Simulation summary

hexagonal Hf₃Pt₂NiAl₃ (space group P6̄2m), +2.4% uniaxial deformation along [0001] / r²SCAN (remark: doubtful: the k-mesh, or the interpolation on it, may be too coarse) / energy relative to the unstrained cell 1.856 meV/atom / uniaxial stress, positive in tension 0.712 GPa
orthorhombic Ge₂H₆O₂Se (space group Cmcm), same cell size and shape as Ge₂H₆O₂S / r²SCAN+D3(BJ) (remark: doubtful) / electron effective mass 0.85 m_e